Computed values

BiIn₂Ti₅ [I4/mmm, No. 139], (100) surface plane, 10.4 Å film | HISS (remark: doubtful: it includes the strain energy of another functional's geometry) | surface energy 1.5 J/m²
Ga₂In₂P₃As [Cm, No. 8] | DFT-HSE06 | lattice constant a 15.07 Å | lattice constant b 4.047 Å | lattice constant c 7.008 Å | density 4.712 g/cm³ | mean distance to the nearest neighbour 2.427 Å | β of the conventional cell 117.7 °
AlRuCrHf [F4̄3m, No. 216], neutral vacant Ru site, 32-atom cell | DFT-r2SCAN | net spin moment of the cell 26 μB | largest spin moment on one atom 3.384 μB
Ta₄B₇P [P6/mmm, No. 191], far pair | DFT-PBEsol (remark: doubtful) | interaction energy of the pair (negative for attraction) -1.024 eV
PbZrCa₂O₆ [R3, No. 146], neutral Pb on the Ca site (site 1 of 2), 40-atom cell, from the pure elements | vdW-DF-C09 (remark: doubtful: it includes the strain energy of another functional's geometry) | formation energy 4.8 eV
Al₆Ga₄P₅Sb₅ [Cm, No. 8], As dopant on a P site (site 4 of 5), 10% As | DFT-PBEsol | theoretical gap between filled and empty levels 0.000 eV
BiRh₆Mg₅, (010) thin film, about 13 Å thick ({110} on the underlying cubic axes), with Cd for the outermost Mg | HSEsol | work function 4.6 eV
ReTl₂Br₆ [C2/m, No. 12], Te dopant on a Br site (site 1 of 2), 1 in 24 | DFT-HSE06 (remark: not the ground state; doubtful) | theoretical widest gap near the Fermi level 0.582 eV | theoretical gap between filled and empty levels 0.582 eV | net spin moment of the cell 9 μB | largest spin moment on one atom 2.588 μB
Zn₂CdMg₃Te₆ [Cm, No. 8] | DFT-PBEsol | shear modulus (Hill average) 14.89 GPa | Young's modulus (Hill average) 39.82 GPa | Poisson's ratio (Hill average) 0.337
Tl₂O₂ClBr [Pmm2, No. 25] | LAK | hole mass (harmonic mean over directions) 1.925 m_e
PtHf₂Se₄Te₂, neutral vacant Te site (next to 3 Hf) in a sheet, 27-atom cell | DFT-r2SCAN (remark: doubtful) | ionization energy 5.1 eV
Ga₃AlAu₄Zr₄ [P4̄3m, No. 215] | DFT-PBEsol | volume 20 Å³ per atom
KH₂NiPO₅ [Pmn2₁, No. 31], (100) surface plane, 5.5 Å film | PBEsol+DMFT | largest lasting moment of a d shell in the paramagnet 1.880 μB | largest instantaneous moment of a d shell 1.912 μB
CuInS2 [Pna21], (010) surface, 15.5 Å film | HISS | electron affinity 4.1 eV; vs experiment: CuInS2 (chalcopyrite, I-42d): electron affinity = 4.04 eV
GaPd₂Mn, (100) thin film, about 8 Å thick ({110} on the underlying tetragonal axes), with In for the outermost Ga | DFT-PBEsol | mean distance to the nearest neighbour 2.642 Å | height between the outermost atoms 6.603 Å | distance from a replaced site to the nearest atom of the rest of the film 2.733 Å
Co₂Fe₃ [P4/mmm, No. 123], (110) surface plane, 7.9 Å film | DFT-PBEsol | magnetic moment 2.3 μB per atom